DFT results

| Formula | System | Functional | Remark | ¹⁷O QCC (C_Q) [MHz] |
|---|---|---|---|---|
| reduced-density amorphous InGaZnO<sub>4</sub> (ρ = 4.75 g cm⁻³) | O atom (bonded to 1 In, 1 Ga and 1 Zn at 1.85 to 2.11 Å), quenched sample no. 4, free of defects | r²SCAN with semicore states | such values missed their lab check; a learned potential made the glass | 3.06 |